Calculated properties

anatase (O₂Ti), Ti-site Cu, charge -2, spin 1/2, about C2v symmetry, nucleus: Ti with 6 O at 1.83 to 2.02 Å, 2.99 Å from the atom with the most spin, mean of 4 alike by DD-PBE0 on HSE06 geometries (remark: hardly checked against measurements for such a metal) → A_iso(⁴⁷Ti) 0.38 MHz, A_dip(⁴⁷Ti) (A∥ = A_iso + 2A_dip) -0.14 MHz